Calculated properties

When interstitial Na at the intrinsic stacking fault on (111) in ZnS (F-43m) (charge +1) is calculated with r²SCAN (remark: not checked against measurements), the minimum segregation energy over sites in the planar fault, for the side of the polar fault on which the defect has the lower energy, negative if bound to the fault is -0.419 eV.
We ran LAK ΔSCF on r²SCAN geometries on a Ga atom (neighbours O at 1.85, 1.86 and 1.95 Å; H at 1.61 Å; nearest metal Ga at 3.11 Å; 1.61 Å from the defect) at an O vacancy holding two H (charge +2; as one H on metal and a hydroxyl; the missing O was bonded to 2 Ga and 1 Zn; nearest metals Ga at 1.8 Å, Ga at 1.9 Å, Zn at 2.6 Å, Ga at 2.9 Å and Ga at 3.7 Å) in non-crystalline In–Ga–Zn oxide with [In]:[Ga]:[Zn] = 1:4:1 (remark: not checked against measurements; a learned potential made the glass; without the cell's charged background, about 0.2 eV higher per unit of positive charge) and found that its Ga 2p binding energy relative to the average for gallium in the defect-free film is 0.15 eV.
We ran HSE06 + transition-state theory with r²SCAN prefactors on an O vacancy in amorphous In-Zn oxide (In:Zn = 5:1) (174-atom sample no. 7) (remark: a learned potential made the glass; not checked against measurements; corrected for the glass's own relaxation) and found that its log10 diffusion coefficient (cm²/s) of the defect with charge +2 at T = 100 °C is -13.3 and its log10 diffusion coefficient (cm²/s) of the defect with charge +2 at T = 200 °C is -10.7.
We ran rev-vdW-DF2 on the reaction HI* → H* + I* on Al/Rh-terminated RhAl(110) precovered with 7.9 P per nm² (surface cell area 1.01 nm²) (remark: this method missed its lab check on clean surfaces' barriers; the surface itself rearranges; the layer rearranges into a lower form than its reference; the layer has a lower arrangement that the search missed; the search may have missed a lower arrangement of the layer; the products may have a lower form, or attract; no saddle, as the path falls straight to the products; a reactant or product has no intact minimum) and found that its peak energy of the proposed pathway relative to the adsorbed products at infinite separation is 0.44 eV.
We ran HSE06 on Y on the Hf site next to Mg on the Hf site in monoclinic HfO2 (charge 0, spin 1/2, about C1 symmetry, nucleus: Y with 7 O at 2.16 to 2.39 Å, part of the defect, 3.23 Å from the atom with the most spin) and found that its N↑ − N↓ in the atom's Voronoi cell is 0.003 electrons, its p-orbital spin population in the atom's PAW sphere is 0.002 electrons, its d-orbital spin population in the atom's PAW sphere is 0.002 electrons and its f-orbital spin population in the atom's PAW sphere is 0.001 electrons.
When Pt in place of one Ti atom 2.2 Å below the TiN(100) surface is calculated with rev-vdW-DF2 (remark: this method missed its lab check on pure metals; run without spin, though it may be magnetic), the formation energy of substitutional Pt on the Ti site (referenced to the elemental solids) is 6.63 eV and the solute segregation energy (zero at the corresponding site 4.2 Å deep, negative where this site is more stable) is -0.92 eV.
When the band of the wag of NH2 bonded to Hf (2 modes per cell) at the reacting site before the step N-H* + N-Hf(NH2)3* → (N)2Hf(NH2)2* + NH3 (earlier: HfCl4 binds at N-H and loses Cl as HCl, then NH3 replaces the grafted group's Cl with NH2, releasing HCl (three times)) on (0001) face of beta-Si3N4 carrying 6.0 NH2 sites and 6.0 NH sites per nm² (cell area 1.5 nm²) is calculated with r²SCAN+rVV10 (remark: such values missed their lab check in r2SCAN+rVV10; less sure, as it couples to atoms that were held), the harmonic vibrational frequency (intensity-weighted average) is 452 cm^-1 and the harmonic frequency with H replaced by D is 342 cm^-1.
When an O-vacancy–N complex near the SiO2/Si0.75Ge0.25(001) interface (Si0.75Ge0.25 strained to Si) (within Si0.75Ge0.25, 0.3 Å from interface no. 1) is calculated with HSE06 (remark: one site in one model; a metastable level; this method missed its lab check), the E(0/-1) − E_V, with E_V of Si0.75Ge0.25 is 0.06 eV.
We ran r²SCAN on C on B's site next to Mg on B's site in BN (F-43m) (charge 0) (remark: such values missed their lab check) and found that its defect-induced change in the 1s binding energy of one nitrogen atom 1.0 Å from the center of the defect (initial-state model, relative to the perfect crystal) is -0.23 eV, its average change in nitrogen 1s binding energy from its perfect-crystal value for 2 atoms 2.0 Å from the defect center (initial-state approximation) is 1.29 eV, its average change in nitrogen 1s binding energy from its perfect-crystal value for 2 atoms 2.2 Å from the defect center (initial-state approximation) is -1.67 eV, its defect-induced change in the 1s binding energy of one nitrogen atom 2.7 Å from the center of the defect (initial-state model, relative to the perfect crystal) is 1.25 eV and its defect-induced change in the 1s binding energy of one nitrogen atom 3.0 Å from the center of the defect (initial-state model, relative to the perfect crystal) is -1.79 eV.
When an In atom (neighbours O at 2.10, 2.13, 2.14 and 2.15 Å; H at 1.85 Å; nearest metal In at 3.15 Å; 1.85 Å from the defect) at an O vacancy with one H 2.5 Å away (charge -1; as H on metal; the missing O was bonded to 4 In; the metals nearest to the vacant site are In at 1.9 Å, In at 2.0 Å, In at 2.0 Å, In at 2.4 Å and In at 3.7 Å) in amorphous In-Ga-Zn oxide (In:Ga:Zn = 4:1:1) is calculated with r²SCAN (remark: such values missed their lab check, which had only other elements; a learned potential made the glass; the structure isn't a minimum in HSE06; it may ionize in a larger cell; metals trap two of the electrons, and in HSE06 such forms are almost never as stable as charge +1; includes a lasting rearrangement of the glass; the sign means little, as η is near 1), the C_Q(¹¹⁵In) is 237 MHz and the electric field gradient asymmetry parameter is 0.93.
We ran PBE0-D3(BJ)/SMD//B3LYP-D4 with no outer waters on the displacement of 3 H2O from [Zr(OH)2(H2O)6]²⁺(aq) by C2H5NO2(aq) to form [Zr(C2H4NO2)(OH)(H2O)4]²⁺(aq) (ligand, in any protonation state: acetohydroxamate) (remark: not checked against measurements, and ωB97M-V/SMD's mean absolute error on binding constants is 9.3 log units) and found that its decadic logarithm of K_eq at 25 °C is 13.8.
We ran RPBE//r²SCAN+rVV10 on the etch step (*N)(*O)2SiF + HF(g) + NH3(g) → (*N)(*O)SiF2 + *OH + NH3(g) (HF breaking the Si-O back bond, with NH3 as the proton's relay) on a-Si2N2O (1.7 NH2 nm⁻², 3.4 OH nm⁻², 3.4 NH nm⁻²) (at the Si initially bonded to F (1.59 Å), O (1.62 Å), O (1.62 Å) and N (1.70 Å), breaking its 1.62 Å bond, 1.18 nm² cell) (remark: r2SCAN+rVV10 missed its lab check on barriers; a higher saddle may lie on the way; its edge-sharing tetrahedra may be unusually reactive; one patch of a glass that a learned potential made; one site of one small amorphous model; the saddle covers only a later part of the step; the surface is metastable, as it has a lower form) and found that its TS energy relative to isolated reactants is 0.10 eV.
We ran PBEsol on rescaled r²SCAN geometries on interstitial B in Ti2N (P42/mnm) (another low site, B takes a site of N and pushes that atom out, B next to 6 Ti, host N displaced off the lattice sites, 0.04 Å from the nearest ideal N site) (remark: not checked against measurements) and found that its energy relative to the most stable r2SCAN site (B with 6 Ti and 2 N neighbors) excluding zero-point energy is 0.22 eV.
When the Si-Si oxidation step for SiGe in aqueous H2O2 (cluster model: SiF3-Si(GeH3)3) (stepwise oxidation mechanism, 3 additional explicit waters, etchant concentration 1 mol/L) is calculated with ωB97M-V/C-PCM//B3LYP-D4 (remark: this method missed its lab check), the relative Gibbs energy of the pre-reactive complex (25 °C, separated reactants as zero) is 34.4 kJ/mol, the free energy of TS1 (Si–O formation with H transfer) relative to the isolated reactants at 25 °C is 33.1 kJ/mol, the Gibbs free energy change for forming the intermediate adduct from the separated reactants at 25 °C is 48.0 kJ/mol, the Gibbs energy of the second transition state relative to the separated reactants (2 Si-O bonds form, Si-Si breaks, O-O breaks and H transfer, 25 °C) is 74.9 kJ/mol and the Gibbs free energy change from the separated reactants to the product complex at 25 °C is -476.7 kJ/mol.
When gaseous MoO2(OEt) (name: ethoxodioxomolybdenum) is calculated with binary-encounter-Bethe (BEB) theory on G0W0 levels//ωB97X-D3(BJ) (remark: not checked against measurements), the maximum total EI cross section is 15.1 Å² and the electron ionization (EI) cross-section peak energy is 86 eV.
When isolated Mo(ads) on biaxially strained Al(111) (ε = −1.5%, compressive) is calculated with RPBE (remark: not checked against measurements; functionals disagree on its spin), the hopping barrier along the easiest diffusion direction is 0.158 eV and the E_exch, barrier for swapping with a top-layer atom is 0.512 eV.
We ran HSE06 on Sb on the Y site in C-type Y2O3 (6-fold O-coordinated Y site, mean distance 2.28 Å, total magnetic moment 0 μB for q = +2 and 1 μB for q = +1) (remark: one charge is never the lowest (negative U); such barriers missed their lab check, and real ones can be far lower) and found that its electron capture barrier from Marcus theory (initial charge state +2) is 0.05 eV.
We ran r²SCAN on r²SCAN+rVV10 geometries on a surface Ti atom (bonded to 8 Si, and to Si of the adsorbate; level with the adsorbate-free surface's top heavy atom; one of 2 alike) beside reacted SiCl2 (split into Si (on Si and Ti) and 2 × Cl (on Ti)) on pristine (001) facet of C54-type TiSi2 (at a coverage of 0.64/nm²) (remark: the thin slab distorts; the surface is metastable, as it has a lower form; other products may be lower) and found that its ground-state QTAIM charge of Ti is 1.27 e and its final-state partial charge on Ti from Bader analysis, including the charge of the core hole is 0.87 e.
We ran HISS on an As dangling bond (backed by two Ga and one In) near the interface of Al2O3 on In0.5Ga0.5As(110) (1.0 Å into the In0.5Ga0.5As from interface 1, the upper (110) face of In0.5Ga0.5As against Al2O3, total charge 0, reaction: As• + H2O → As-OH + H) (remark: one path at one site in one model; the released atom ends up bonded, not free; an end point may not be fully relaxed; the climb out of an intermediate well exceeds this barrier; more than one step, with one saddle converged; not checked against measurements) and found that its activation energy of the reverse reaction is 0.52 eV.
When an O atom (neighbours Zn at 1.96 Å (which has 4 O), Zn at 2.14 Å (4 O), In at 2.14 Å (6 O), In at 2.21 Å (3 O); 2.95 Å from the defect) at an O vacancy (charge 0; the missing O was bonded to 2 In and 1 Zn; nearest metals In at 1.6 Å, In at 1.9 Å, Zn at 3.4 Å, Zn at 3.4 Å and Zn at 3.5 Å) in amorphous InGaZnO4 of low density (5.53 g/cm³) is calculated with LAK with a full core hole on r²SCAN geometries (remark: such values missed their lab check; a learned potential made the glass), the O K-edge XANES onset shift (same atom, with defect minus without) is 0.01 eV and the O K-edge XANES centroid shift (same atom, with defect minus without) is -0.28 eV.
When a free-standing rutile (P42/mnm) TiO2(110) slab with 4 cation layers (2×1 surface cell, 1 × (3 oxygen atoms replaced by 2 nitrogen atoms) on each face per 38 Å² cell) is calculated with PBEsol on r²SCAN+rVV10 geometries (remark: not checked against measurements; these methods wrongly put other TiO2 phases below rutile), the E_rel (ref. bulk P42/mnm rutile + free NH3 + free H2O, T = 0 K) is 708.7 meV per cation.
When an O atom (bonded to 1 Ga and 3 Zn at 1.85 to 2.08 Å) in amorphous gallium-zinc oxide (1:1 Ga:Zn) (quenched structure 8, no defects) is calculated with r²SCAN (remark: such values missed their lab check; a learned potential made the glass), the ¹⁷O quadrupolar coupling constant C_Q is -3.24 MHz and the electric field gradient asymmetry parameter is 0.42.
When an O atom (bonded to 2 In and 2 Ga; 3.39 Å from the defect) at an O vacancy with one H 3.3 Å away (charge -1; as H on metal; the missing O was bonded to 1 In and 2 Ga; the metals nearest to the vacant site are In at 1.5 Å, Ga at 1.7 Å, Ga at 2.7 Å, Ga at 3.5 Å and In at 3.7 Å) in amorphous In-Ga oxide (In:Ga = 1:1) is calculated with LAK on r²SCAN geometries (remark: such values missed their lab check; a learned potential made the glass; metals trap two of the electrons, and in HSE06 such forms are almost never as stable as charge +1), the ¹⁷O quadrupolar coupling constant C_Q is 3.27 MHz.
When thermal ALD of W on W(110) from W(CH3)6, then O3, then H2 (doses: 10 Pa for 2 s then 100 Pa for 10 s then 100 Pa for 10 s, with 5 s purges) is calculated with a mean-field microkinetic model on RPBE//rev-vdW-DF2 (worse than guessing on published processes) (remark: this model missed its lab check; the model has no sink for the precursor's carbon, so any that stays limits growth; saturation is unsure, as dense layers rebuild the surface; no growth of W, with solid WO3 favoured; that may be false, as this functional puts deposition too far uphill), the net W gain per ALD cycle at a substrate temperature of 100 °C is 0.00 atoms/nm².
We ran r²SCAN on Mn at a Ru site of the [-111] Σ7 (321) symmetric tilt grain boundary in RuAl with the CsCl structure (Ru substitutional site, 2.9 Å off the boundary plane, 1 solute/1.00 nm²) (remark: not checked against measurements) and found that its E_seg relative to a substitutional site in bulk RuAl (negative if bound) is 0.00 eV.
When aqueous [Ru(C5H7O2)2(H2O)2]⁺ (octahedral, doublet, ligand bound by 4 carbonyl O; ligand, in any protonation state: acetylacetonate) is calculated with B3LYP-D4/C-PCM with no outer waters, the largest harmonic wavenumber is 3796 cm^-1.
We ran r²SCAN on a Ga atom (bonded to 4 O; 3.47 Å from the defect) at interstitial H (charge -1; as a hydroxyl; nearest metals In at 2.5 Å, Ga at 2.6 Å, Ga at 2.6 Å, In at 3.0 Å and Ga at 3.2 Å) in amorphous indium-gallium oxide (1:5 In:Ga) (remark: such values missed their lab check; a learned potential made the glass; metals trap two of the electrons, and in HSE06 such forms are almost never as stable as charge +1; the sign means little, as η is near 1) and found that its ⁷¹Ga QCC (C_Q) is -14.5 MHz and its electric field gradient asymmetry parameter is 0.91.
When the reaction CoH(PF3)4(g) + 4 N2O(g) → Co(s) + 4 POF3(g) + 1/2 H2(g) + 4 N2(g) is calculated with rev-vdW-DF2 (remark: this method missed its lab check, putting depositions too far uphill), the ZPE-uncorrected reaction energy (electronic energies only) is -10.09 eV, the reaction free energy at 200 °C with each gas at 1 bar is -12.68 eV, the reaction free energy at 300 °C with each gas at 1 bar is -13.16 eV and the reaction free energy at 400 °C with each gas at 1 bar is -13.64 eV.
We ran r²SCAN+rVV10 on the reaction Al-N + H2 → Al-H + H-N of one molecule with one Al-N bond in non-crystalline Al3O3N (for one 1.92 Å bond picked to give a low-energy transition state, where N bonded to 4 Al (at 101°, 106° and 133° to the bond) is displaced from Al bonded to 1 O and 3 N) (remark: a learned potential made the glass) and found that its zero-point contribution to the precursor-state energy (referenced to the gas-phase molecule and pristine glass) is 0.17 eV.
When interstitial fluorine at the coincidence interface joining Si-terminated NiSi2(111) and Ta-terminated WC-type TaN(0001) (solute coverage 1 atom per 0.88 nm², 7:12 coincidence cell, 10.9° rotation, TaN strained -1% and -1%) is calculated with RPBE (remark: the same calculation in r2SCAN missed its lab check; an idealized interface, with no sites tried inside the TaN; the conductor would break within itself first), the change in Griffith work of interfacial separation per solute atom (Rice-Wang, negative if embrittling), solute on the NiSi2 fracture surface is -2.24 eV.
When an N vacancy near the interface of Si3N4 on polar GaN surfaces (0.8 Å deep in GaN from interface 2, the N-polar (000-1) face of GaN in contact with Si3N4, coordinated by 3 Ga and 1 Si) is calculated with TASK (remark: one site in one model; a metastable level in HSE06; not converged with the cell's size; the same calculation in HSE06 missed its lab check), the E(0/-1) − E_V, with E_V of GaN is 1.80 eV.
When gaseous CrOBr2 (name: dibromooxochromium) is calculated with binary-encounter-Bethe (BEB) theory on G0W0 levels//ωB97X-D3(BJ) (remark: not checked against measurements), the maximum total EI cross section is 12.8 Å² and the electron ionization (EI) cross-section peak energy is 72 eV.